Simulation summary

LiSrBr₃ [Pnma] by r²SCAN+rVV10 => D_calc 4.18 g cm⁻³, cohesive energy Ec 3.76 eV per atom
Na₂BeCl₄ (sodium tetrachloroberyllate) [Fddd] by r²SCAN => D_calc 2.02 g cm⁻³, cohesive energy Ec 3.49 eV per atom
LiRh₄S₈ [P3̄m1] by r²SCAN => D_calc 5.02 g cm⁻³, decomposition energy (negative if stable) 110 meV per atom, cohesive energy Ec 4.20 eV per atom, DOS at the Fermi level 0.40 per eV per atom
Li₂IrPb [F4̄3m] by r²SCAN => D_calc 10.60 g cm⁻³, decomposition energy (negative if stable) 91 meV per atom, cohesive energy Ec 3.49 eV per atom, DOS at the Fermi level 0.40 per eV per atom
BaMn₂Ge₂ [I4/mmm] by GGA-PBE => D_calc 6.04 g cm⁻³, decomposition energy (negative if stable) 62 meV per atom, cohesive energy Ec 3.70 eV per atom, DOS at the Fermi level 0.41 per eV per atom
V3Fe [Pm-3n], no spin by r²SCAN => D_calc 7.05 g cm⁻³, cohesive energy Ec 4.73 eV per atom, DOS at the Fermi level 0.83 per eV per atom
KLu(CO₃)₂ [C2/c] by r²SCAN+rVV10 => D_calc 4.49 g cm⁻³, decomposition energy (negative if stable) -64 meV per atom, cohesive energy Ec 6.14 eV per atom
Ta2Co3Ni [R-3m] by r²SCAN => D_calc 12.89 g cm⁻³, decomposition energy (negative if stable) 58 meV per atom, cohesive energy Ec 5.93 eV per atom, DOS at the Fermi level 0.90 per eV per atom
Hf₃BN [P2₁/m] by r²SCAN => D_calc 12.89 g cm⁻³, cohesive energy Ec 7.19 eV per atom, DOS at the Fermi level 0.525 per eV per atom
LaCuSnS₃ [P2₁/m] by r²SCAN => D_calc 5.12 g cm⁻³, decomposition energy (negative if stable) 53 meV per atom, cohesive energy Ec 4.58 eV per atom
Pd₅Sn₃ [Cmcm] by GGA-PBE => D_calc 10.17 g cm⁻³, decomposition energy (negative if stable) 9 meV per atom, cohesive energy Ec 4.03 eV per atom, DOS at the Fermi level 0.54 per eV per atom
CdZn₆Al [P6̄m2] by r²SCAN => D_calc 7.04 g cm⁻³, decomposition energy (negative if stable) 75 meV per atom, cohesive energy Ec 1.61 eV per atom, DOS at the Fermi level 0.24 per eV per atom
Mn₂ZnAs₂ [P4̄m2] by r²SCAN+rVV10 => D_calc 5.46 g cm⁻³, decomposition energy (negative if stable) 44 meV per atom, cohesive energy Ec 3.27 eV per atom
InI2 [I41] by GGA-PBE => D_calc 3.26 g cm⁻³, cohesive energy Ec 2.17 eV per atom; vs expt.: InI2 (Pnna): density 4.71 g/cm³ (298 K)
CaFeIO₆ [P312] by r²SCAN => D_calc 4.59 g cm⁻³, cohesive energy Ec 4.26 eV per atom
Rb₂Zn₃GeAs₄ [C222] by r²SCAN+rVV10 => D_calc 5.06 g cm⁻³, decomposition energy (negative if stable) 14 meV per atom, cohesive energy Ec 2.71 eV per atom, DOS at the Fermi level 0.06 per eV per atom
MnFeRe₂O₈ [P1] by r²SCAN+U => D_calc 7.50 g cm⁻³, decomposition energy (negative if stable) 36 meV per atom
K₂CoSe₂ [Ibam] by r²SCAN => D_calc 3.39 g cm⁻³, cohesive energy Ec 3.30 eV per atom
CaFeSi [P4/nmm] by r²SCAN => D_calc 3.57 g cm⁻³, decomposition energy (negative if stable) 49 meV per atom, cohesive energy Ec 4.17 eV per atom, DOS at the Fermi level 0.09 per eV per atom
ThTe [Pm-3m] by r²SCAN => D_calc 10.36 g cm⁻³, decomposition energy (negative if stable) -72 meV per atom, cohesive energy Ec 5.35 eV per atom, DOS at the Fermi level 0.43 per eV per atom; vs expt.: density 10.65 g/cm³ (CsCl type, X-ray density)
KPd₃Br₇ [P2] by r²SCAN+rVV10 => D_calc 4.73 g cm⁻³, decomposition energy (negative if stable) 65 meV per atom, cohesive energy Ec 2.87 eV per atom
Ta₂IrB₆ [P6̄m2], without spin polarization by GGA-PBE => D_calc 11.80 g cm⁻³, cohesive energy Ec 7.24 eV per atom, DOS at the Fermi level 0.43 per eV per atom
Rb4Cr2I7Br2 [Pm] by r²SCAN+U => D_calc 3.71 g cm⁻³, decomposition energy (negative if stable) 48 meV per atom
AsCl2F7 [P1] by r²SCAN+D4 => D_calc 2.60 g cm⁻³, decomposition energy (negative if stable) 116 meV per atom